formula	space group	case	method	remark	result
amorphous SiO2 with 4.1 OH per nm²	-	reaction Ru(chd)(CO)3 → Ru(chd)(CO)2* + CO (Ru(chd)(CO)3 = tricarbonyl(1,3-cyclohexadiene)ruthenium) at a full inhibitor layer of acetic acid (bound by AcOH + OH* → C2H3O2* + H2O; 3.4 per nm²), less one molecule per cell,, 1.45 nm² cell, gas at 10 Pa	transition-state theory on ωB97M-V//r2SCAN+rVV10	not checked against measurements; one patch of a glass that a learned potential made; the slab has a lower form; with estimated vibrations	activation energy for reaction out of the adsorbed state from the Arrhenius equation at 250 °C 1.38 eV; log10 of the rate constant from the adsorbed state in s⁻¹ at 250 °C 1.0; log10(k_rev/s⁻¹) at 250 °C 10.5; k_B T² d ln k_des/dT for the gaseous product at 250 °C 0.14 eV; log10 k_des (k_des in s⁻¹) for the gaseous product at 250 °C 12.1; log10 of the reactive uptake coefficient at 250 °C -10.9
α-Al2O3	R-3c	interstitial Ir, net spin 1 μB at charge 0 and 0 μB at charge -1, in a metastable form at charge 0	HISS	one charge is never the lowest (negative U); such values missed their lab check	vertical photoluminescence energy for electron capture at charge 0 1.86 eV; vertical photoionization energy for electron emission from charge state -1 5.45 eV; vertical PL energy, valence band hole captured by the defect at q = -1 4.00 eV; vertical photoionisation energy for hole release from charge state 0 7.59 eV
CH₂C(CH)N adspecies on the Al termination of CuAl₂(001) (theta phase)	-	-	optB88-vdW//rev-vdW-DF2	the same calculation in rev-vdW-DF2 missed its lab check; the surface itself rearranges	formation energy referenced to gas-phase CH₄, NH₃ and H₂ 2.60 eV
NbP	No. 109	freestanding nanowire (growth direction [110], diameter 0.66 nm), Nb₅P₅ per period, 10 atoms in total	RPBE on rescaled r2SCAN geometries	not checked against measurements; partly reconstructed from the ideal cut	excess energy with respect to bulk at 0 K 0.803 eV atom⁻¹; effective surface energy γ_eff at 0 K (excess energy per nominal area) 1.30 J/m^2